| Formula | Functional | Result |
|---|---|---|
| a Σ11(113) grain boundary in Mo with S in hole 3 and its roomy atom taken out | r²SCAN | GB segregation energy E_seg per defect -0.77 eV; excess volume per unit area 1.32 angstrom |
| a Σ17(530) grain boundary in Mo, second form, with its roomy atom taken out and its tight atom taken out | PET-MAD (a learned potential, grain ang: 15, relaxed ang: 10) | GB segregation energy E_seg per defect -1.51 eV; grain boundary energy 3.19 J m⁻²; excess volume per unit area 0.556 angstrom |
| O-doped Co Σ11(113) GB (interstitial site 1) | r2SCAN (VASP, cutoff ev: 450, mesh ang: 32) | GB segregation energy E_seg per defect -0.56 eV; grain boundary energy -0.32 J m⁻² |
| a Σ19(331) grain boundary in Cu, second form, with O in hole 1 | PET-MAD (a learned potential, grain ang: 16, relaxed ang: 12) | GB segregation energy E_seg per defect -0.88 eV; grain boundary energy 0.59 J m⁻²; excess volume per unit area 0.398 angstrom |
| Ru (101̄5) grain boundary (structure 2) with O at interstitial site 3 | LDA (VASP, on a learned potential's structure) | GB segregation energy E_seg per defect -2.43 eV |
| Mo Σ5(210) GB (×2 cell) + O_i (site 1) + S_i (site 2) + Mo vacancy (loose site) | r2SCAN (our DFT code, on a learned potential's structure, grain ang: 14, mesh ang: 32, relaxed ang: 10) | GB segregation energy E_seg per defect -2.03 eV |
| W Σ9(114) grain boundary with a vacancy at the loose site | r2SCAN (our DFT code, on a learned potential's structure, mesh ang: 24) | GB segregation energy E_seg per defect -3.33 eV |
| a Σ19(331) grain boundary in Cu with S for its roomy atom | r²SCAN | GB segregation energy E_seg per defect -0.51 eV; excess volume per unit area 1.41 angstrom |
| a Σ5(310) grain boundary in W with N in hole 1 | r2SCAN (our DFT code, on a learned potential's structure, mesh ang: 32) | GB segregation energy E_seg per defect -1.77 eV; grain boundary energy 0.64 J m⁻² |
| C-decorated (101̄1) grain boundary of Ru (interstitial site no. 2) | LDA (VASP, on a learned potential's structure, mesh ang: 32) | GB segregation energy E_seg per defect -0.74 eV; grain boundary energy -0.27 J m⁻² |
| Ru (101̄4) GB with O segregated to interstice 1, C to the expanded substitutional site and S to the compressed substitutional site | r²SCAN | GB segregation energy E_seg per defect -1.37 eV; grain boundary energy -0.539 J m⁻²; excess volume per unit area 1.31 angstrom; RA 1.025 fΩ m² |
| Ru (112̄1) grain boundary with interstitial S at sites 1 and 2 and substitutional S at both the loose and tight sites | HSE06 (our DFT code, on a learned potential's structure, coarse mesh) | GB segregation energy E_seg per defect -2.09 eV |
| Σ5(310) grain boundary in Ir with substitutional Cl at the loose site | r2SCAN (our DFT code, on a learned potential's structure, mesh ang: 24, spin orbit: True) | GB segregation energy E_seg per defect -2.52 eV |
| (101̄3) grain boundary in Ru with a vacancy at the expanded site | PET-MAD (a learned potential) | GB segregation energy E_seg per defect 0.342 eV; grain boundary energy 2.49 J m⁻²; excess volume per unit area 0.670 angstrom |
| Co Σ11(113) grain boundary with P substituted at the tight site | r2SCAN (VASP, cutoff ev: 450, mesh ang: 32) | GB segregation energy E_seg per defect -0.22 eV |
| Mo Σ13(134) GB + O_i (site 1) | r2SCAN (VASP, on a learned potential's structure, cutoff ev: 450, mesh ang: 32, semicore: True) | GB segregation energy E_seg per defect -2.39 eV |
| Ru (101̄5) grain boundary with interstitial S at site 3 and substitutional C at the loose site | r2SCAN (VASP, on a learned potential's structure, cutoff ev: 450, mesh ang: 32, semicore: True) | GB segregation energy E_seg per defect -1.33 eV |
| (101̄5) GB in Ru with interstitial C at site 3 and O substituting for Ru at the compressed site | r²SCAN | GB segregation energy E_seg per defect -1.54 eV; excess volume per unit area 0.630 angstrom |
| Ru (202̄1) grain boundary with interstitial P at site 1 and substitutional O at the loose site | r²SCAN | GB segregation energy E_seg per defect -1.53 eV; grain boundary energy -1.03 J m⁻²; excess volume per unit area 0.885 angstrom |